DFT results

| crystal | space group | system | functional | remark | result |
|---|---|---|---|---|---|
| rhombohedral MgZnO2 | R-3m | biaxial ε∥ = -4.5%, (0001) plane | rigid-ion Morse (force field) | - | mean atomic volume 8.7 Å³/atom |
| α-NiS | P63/mmc | uniaxial strain ∥ [1-100]: -1% | DFT (PBEsol) | doubtful | avg. Fermi velocity vF 3.514 10⁵ m/s |
| L12 Pd3Au | - | - | DFT (r2SCAN) | - | average DOS within approximately ±0.2 eV of the Fermi level 1.158 states/eV per atom; avg. Fermi velocity vF 3.078 10⁵ m/s |
| orthorhombic HfTi2Ta3N6 | Pmm2 | uniaxial strain ∥ [001]: -1.5% | DFT (r2SCAN) | - | mean atomic volume 10.4 Å³/atom |
| tetragonal MgHgS2 | P-4m2 | biaxial ε∥ = -2.4%, (001) plane | PET-MAD-S 1.6 (machine-learned potential) | - | E(ε) − E(0) 3.921 meV atom⁻¹; avg. in-plane stress (+ = tension) -1.084 GPa |
| monoclinic Ta5NbN3 | Cm | biaxial ε∥ = +2%, (001) plane | DFT (r2SCAN) | - | mean atomic volume 13.6 Å³/atom |
| HfTiVN3 | P3m1 | - | DFT (r2SCAN) | - | unit-cell parameter a 3.070 Å; lattice constant c 7.322 Å; theoretical density 8.873 g/cm^3; mean nearest-neighbor separation 2.134 Å |
| rhombohedral Al2AsP | R3m | - | PET-OMAD-S (machine-learned potential) | - | mean atomic volume 21.6 Å³/atom |
| hexagonal AlBNP | P-6m2 | uniaxial [11-20] strain of +3%, laterally clamped | PBE0@PBE | - | calculated minimum direct band gap 1.483 eV |
| tetragonal GeTiO4 | P-421m | biaxial ε∥ = -1.6%, (001) plane | DFT (PBE) | - | relative change in the (001) interplanar spacing 1.143 % |
| Ga2InB3Sb6 | R3 | at 3 GPa | rev-vdW-DF2 | - | average DOS within approximately ±0.4 eV of the Fermi level 0.311 states/eV per atom |
| orthorhombic Nb4CP3 | Pmmm | 5 GPa | DFT (PBEsol) | - | average DOS within approximately ±0.2 eV of the Fermi level 0.552 states/eV per atom |